DFT results

We ran r2SCAN+rVV10 on orthorhombic Gd3NpO4Br4 in Amm2 and found that its layer thickness between outermost nuclei is 5.63 Å and its layer strain when freed is -0.9 %.